Calculated properties

Calculations on Ge at the N position in hexagonal gallium nitride (charge +2, spin 3/2, about C3v symmetry, nucleus: Ga with 4 N at 1.92 to 1.96 Å, 5.0 Å from the atom with the most spin, mean of 6 alike) with PBEsol on HSE06 geometries (remark: the sign means little, as η is near 1) yield a C_Q(⁶⁹Ga) of -10.8 MHz.